Computed values

We ran ωB97M-V//r²SCAN+rVV10 on HCl on GaN(0001) with 75% of top Ga sites capped by OH and 25% by H₂O (intact molecule, surface coverage 0.95 nm^-2) (remark: not checked against measurements; the slab has an unscreened polarization field; the surface is metastable, as it has a lower form; at best metastable, as a reacted form is lower in r2SCAN+rVV10) and found that its adsorbate binding energy Eb (more negative = stronger binding) is -0.32 eV. When H₂* dissociation to 2 H* on CO/Rh(111) at a coverage of 9.9 CO/nm² (1.01 nm² surface supercell) is calculated with rev-vdW-DF2 (remark: not checked against measurements), the surface reaction energy ΔE, each adsorbate in its own cell is -0.42 eV. When substitutional defect Pd_W in an unsupported 2H-WS₂ sheet one monolayer thick is calculated with rev-vdW-DF2, the favored charge state with the Fermi energy at the gap centre is 0.00 e. When a vacant oxygen site next to magnesium-site sodium (VO–NaMg) in magnesia (MgO) (ground-state structure at each charge state q) is calculated with DFT (r2SCAN) (remark: not checked against measurements), the relaxation volume ΔV_rel of the 0 charge state is 6.0 Å³.